DFT results

crystal & symmetry & system & theory & remark & result & observed \\
\hline
FeNi2Al3 & P-3m1 & - & DFT-PBE & - & density of states within about 0.4 eV of the Fermi level 0.609 states/eV per atom & - \\
t-hafnium oxide & - & (100) face, 8.9 Å thick layer & DFT-PBE & - & ionization potential 5.08 eV & - \\
wurtzite InP & P63mc & Ge substituting for P, 25% Ge & PBE+D3(BJ) & doubtful & net spin moment of the cell 0.184 μB; largest spin moment on one atom 0.139 μB & - \\
AlGaN2 & Cm & - & DFT-PBEsol & - & volume 10.9 Å³ per atom & - \\
HfZr3O8 & I-42m & neutral Zr vacancy (site 1 of 2), 24-atom cell, from the pure elements & WC & doubtful: it includes the strain energy of another functional's geometry & formation energy 16.65 eV & - \\
In2SeS & Cm & sheet, 2 layers & HSE06@PBE & doubtful & electron affinity 4.29 eV & - \\
Ag3Zn & Pm-3m & - & DFT-PBE & - & density of states within about 0.2 eV of the Fermi level 0.267 states/eV per atom; mean Fermi velocity 12.40 10⁵ m/s & - \\
MgO (magnesium oxide) & Fm-3m & (110) face, 7.5 Å thick layer & revTPSS & - & ionization potential 4.60 eV & MgO (Fm-3m): ionisation energy 9.1 eV (UPS) \\
InGaSe2 & - & Pb substituting for In in a sheet, 1 in 8 & MACE-MPA-0 (machine-learned potential) & - & substitution energy 0.85 eV & - \\
Si8C5Ge3 & P-4 & - & DFT-PBEsol & - & lattice constant a 4.824 Å; lattice constant c 9.430 Å & - \\
BaFe2PAs & I4mm & Cs-for-Ba substitution (CsBa), 1 of 5 replaced & DFT-r2SCAN & - & density of states within about 0.4 eV of the Fermi level 0.708 states/eV per atom & - \\
Bi2SbTe3 & P3m1 & neutral Sb on the Bi site (SbBi) (site 4 of 4), cell size N_atoms = 36 & PBE+D3(BJ) & - & mean outward shift of the defect site's first shell of neighbours -0.058 Å; largest shift of a host atom 0.059 Å & - \\